Calculated properties

According to r²SCAN+rVV10, the reaction SnH4(g) + H* → SnH3* + H2(g) (exchange with a surface group; the molecule's Sn atom gives one of its own H atoms to the leaving group, and takes the surface's) at a surface Si atom on H/Si(110) (1.25 nm² cell) (remark: not checked against measurements) has an E_ads before reaction (negative = bound) of -0.17 eV, a reaction energy with both reactants and products at infinite separation of -0.42 eV, a ΔE_rxn from the separated reactants to the adsorbed products, prior to desorption of -0.45 eV and a desorption energy of the gas-phase product of 0.03 eV. According to ωB97M-V on a saddle from the learned potential OrbMol-v2, the gas-phase ligand exchange RuCp2 + Al(CH3)3 → Ru(CH3)Cp + Al(CH3)2Cp (remark: not checked against measurements; DFT didn't confirm this saddle) has a transition-state energy without ZPE or thermal corrections vs. the free reactants (singlet route, step 1 of 2) of 138.9 kJ/mol. According to r²SCAN+rVV10, the reaction Si-H + H2 → Si-H + H2 of one molecule with one Si-H bond in a-SiN:H ([H] = 20 at.%, cell composition Si44N62H26) (at one 1.47 Å bond picked for a low product, with the attacked Si bonded to 1 H and 3 N, and the leaving H to 1 Si, in the product) (remark: the glass is a bond-switching model) has an internuclear distance r between the target silicon and the molecule's hydrogen atom that attacks it of 1.47 Å. At the CCSD(T)//ωB97X-D3(BJ) level, AlCl3(AsH3)(g) dissociating to AlCl3(g) and AsH3(g) (remark: not checked against measurements) shows a dissociation energy at 0 K of 0.60 eV. At the DLPNO-CCSD(T)/CBS//B3LYP-D4 plus ωB97M-V/SMD solvation level, the aqueous cleavage of the Si-O bond of SiF3-OSiH3 (a cluster model of SiO2) by HF with H3O⁺ (3 further explicit waters, etchant at 1 mol/L, its parts already together, an alternative to the lowest path found, associative path) (remark: this method missed its lab check) shows a Δ‡G at 25 °C (greatest increase from the reactants or any preceding local minimum) of 47.0 kJ/mol. At the r²SCAN level, the B_Si defect in alpha-quartz SiO2 (P3_221) (charge -1, atom: Si with 4 O at 1.58 to 1.64 Å, 2.9 Å from the defect) shows a net Bader charge on Si in the ground state of 3.23 e and a Δq_Bader(Si) relative to the pristine bulk of 0.00 e. At the RPBE//rev-vdW-DF2 level, SiN(C(CH3)(NCH(CH3)2))(CH(CH3)2) bound to the (111) facet of Cu (remark: the same calculation in rev-vdW-DF2 missed its lab check) shows a reaction energy of formation from gaseous CH4, NH3, SiH4 and H2 of 8.96 eV. At the r²SCAN level, F on O's site in amorphous In-Ga oxide (In:Ga = 1:5) (charge +1, as a fluoride ion, with F bonded to Ga at 1.93 Å, Ga at 2.08 Å, Ga at 2.31 Å) (remark: a learned potential made the glass) shows a highest harmonic frequency from a partial Hessian of the defect atoms only of 406 cm^-1 and a net charge on that F (Bader partitioning) of -0.79 e. At the rev-vdW-DF2 level, single Cs adatom on a free-standing pristine 1H-NbS2 monolayer (where it lands, in a periodic sheet of 48 atoms) shows an electron work function at the surface on the atom's side of 4.49 eV. According to HSE06 on r²SCAN+rVV10 geometries, wurtzite-type AlN with scandium substituted on 33.3% of the cation sites ((0001) film at -1% biaxial strain, one quasi-random Al32Sc16N48 cell, lowest unconstrained path found for polarization reversal in 48 formula units) (remark: not checked against measurements) has a switching barrier E_b of 62.0 meV per formula unit. At the HISS level, H_i defect in amorphous In-Ga-Zn oxide, cation ratio In:Ga:Zn = 3:2:1 (mean over sites) (remark: a learned potential made the glass; not checked against measurements; only 14 of 32 sites gave a value; in r2SCAN it would probably ionise first at some sites; a larger cell would probably lower r2SCAN's barrier at some sites) shows a ΔE‡ of the lowest-barrier hop from H on metal to hydroxyl, defect charge -1 of 1.13 eV. At the PBEsol + Boltzmann transport level, tetragonal W5Si3 (I4/mcm) (remark: the same calculation in r2SCAN missed its lab check; the mean free path is too short for Boltzmann transport to be reliable) shows an a-axis phonon-limited resistivity at 673 K of 111 uOhm cm, a ρ_c(673 K), phonon-limited of 135 uOhm cm and a directionally averaged electron-phonon resistivity at 673 K of 118 uOhm cm. At the a collision-limit estimate on PBE0-D3(BJ) level, the gas-phase reaction Ge(NMe2)2(OiPr)2 → Ge(NMe2)(OiPr)2 + NMe2 (remark: not checked against measurements) shows a log10 of the upper limit to the high-pressure-limit rate constant (s⁻¹) at 200 °C of -11.7, a log10 of the upper limit to the high-pressure-limit rate constant (s⁻¹) at 300 °C of -6.0 and a log10 of the upper limit to the high-pressure-limit rate constant (s⁻¹) at 400 °C of -2.0. At the HSE level, the Li_i defect in sinoite (Si2N2O) (in the lowest form on its migration path) (remark: not checked against measurements) shows a lowest principal elastic dipole moment at charge +1 and E_F = E_v (positive sign: defect expands the lattice) of -6.8 eV, an intermediate principal value of the elastic dipole tensor (positive = expansive) for charge state +1, Fermi level at the VBM of -6.1 eV and an elastic dipole tensor, max. principal value (q = +1, E_F at VBM, > 0 for expansion) of -5.5 eV. At the PBE0-D3(BJ) level, the gas-phase reaction Ba(acac)2 → Ba(acac) + acac (acac: acetylacetonato) shows a reactant Ba-O distance to the leaving group of 2.534 Å, a total bond order to the leaving ligand (Wiberg-Mayer analysis) of 0.25, a Bader charge of the leaving ligand in the reactant of -0.86 e and an electronic bond dissociation energy without fragment relaxation of 524 kJ/mol. According to harmonic transition-state theory on r²SCAN+rVV10//rev-vdW-DF2, the reaction MoF5* + SiCl3* → MoF4* + SiCl3F* on Si-terminated hexagonal MoSi2(10-11) (remark: the same calculation in rev-vdW-DF2 missed its lab check on barriers; the surface itself rearranges; further bonds break past the saddle) has a base-10 logarithm of the per-site forward rate constant in s⁻¹ at 200 °C and unit coverages of -3.8, a base-10 logarithm of the per-site forward rate constant in s⁻¹ at 300 °C and unit coverages of -0.7, a base-10 logarithm of the per-site forward rate constant in s⁻¹ at 400 °C and unit coverages of 1.4 and a log₁₀(k_−1/s⁻¹), reverse step, per site with θ = 1 for each reacting adsorbate, T = 300 °C of -2.5. At the BEEF-vdW on rescaled rev-vdW-DF2 geometries level, Mg in place of one Mo atom 1.4 Å below the Mo(100) surface (remark: the same calculation in rev-vdW-DF2 missed its lab check on pure metals; reference state: run without spin, though it may be magnetic) shows a segregation energy relative to the equivalent site 4.6 Å below the surface (negative if this site is favored) of -0.21 eV. According to r²SCAN+rVV10, the reaction Si-O + H2O → Si-OH + H-O of one molecule with one Si-O bond in amorphous phase of Al2SiO5 (at one 1.57 Å bond picked for a low transition state, with the attacked Si bonded to 4 O, and the leaving O to 1 Si and 1 Al at an angle of 147° to the bond, before the molecule comes) (remark: a learned potential made the glass) has a Bader atomic charge Q of the attacked silicon centre of 3.24 e and a q_Bader(leaving O) of -1.62 e. At the transition-state theory on optB88-vdW//r²SCAN+rVV10 level, the reaction [C2H5O]* + Hf(NMe2)4 → NMe2* + [C2H5O]Hf(NMe2)3 (Hf(NMe2)4 = tetrakis(dimethylamido)hafnium) at a full inhibitor layer of ethanol (bound by EtOH + OH* → C2H5O* + H2O; 4.5 per nm²) on hydroxylated m-ZrO2(-111) slab carrying 4.5 bridging OH per nm² (1.33 nm² cell, gas at 10 Pa) (remark: not checked against measurements; from a constrained structure, not a true saddle; other bonds change too; with estimated vibrations) shows a log10 of the net turnover frequency in s⁻¹ at 150 °C, neglecting competing reactions of -17.8, a log10 of the net turnover frequency in s⁻¹ at 250 °C, neglecting competing reactions of -15.9 and a log10 of the net turnover frequency in s⁻¹ at 350 °C, neglecting competing reactions of -14.7. At the B2GP-PLYP-D3(BJ)//ωB97X-D3(BJ) level, the gas-phase dissociative ionization e⁻ + GeF2(OH)2 → GeF(OH)2 + F⁺ + 2 e⁻ (remark: not checked against measurements) shows a thermochemical threshold at 0 K of 22.78 eV. At the optB88-vdW//rev-vdW-DF2 level, Al(CH3)3Br adsorbed on an aluminum-terminated γ-TiAl(110) slab (remark: the same calculation in rev-vdW-DF2 missed its lab check) shows a formation energy ΔE_f with respect to solid aluminum and gaseous HBr, CH4 and H2 of -0.48 eV. At the r²SCAN+rVV10//rev-vdW-DF2 level, the reaction Al(N(CH3)2)(CH3)2* → Al(N(CH3)2)(CH3)* + CH3* on Al/Sc-terminated Al3Sc(111) (remark: this method puts whole depositions too far uphill) shows a ΔE of reaction with adsorbates at infinite separation of -0.13 eV. At the r²SCAN level, a regular Si-Si bond with added H and Cl near the interface of SiO2 on Si(001) (model 2) (1.9 Å into the Si from interface 1) (remark: one site in one model; one charge is only metastable; the same calculation in HSE06 missed its lab check) shows a +2/+1 trap level above the silicon valence band edge of -0.48 eV, a +2/0 trap level above the silicon valence band edge of -1.06 eV and a +1/0 trap level above the silicon valence band edge of -1.63 eV. According to transition-state theory on optB88-vdW//r²SCAN+rVV10, the reaction [C4H7O]* + Ru(chd)(CO)3 → [C4H7O]Ru(chd)(CO)2* + CO (Ru(chd)(CO)3 = tricarbonyl(1,3-cyclohexadiene)ruthenium) at a full inhibitor layer of butanal (bound by butanal → C4H7O* + ½ H2; 5.6 per nm²), less one molecule per cell, on clean TiN(100) surface (1.78 nm² cell, gas at 10 Pa) (remark: not checked against measurements; its electronic state is in doubt; with estimated vibrations) has a log10 of the net turnover frequency in s⁻¹ at 150 °C, neglecting competing reactions of -24.3, a log10 of the net turnover frequency in s⁻¹ at 250 °C, neglecting competing reactions of -20.2 and a log10 of the net turnover frequency in s⁻¹ at 350 °C, neglecting competing reactions of -17.4.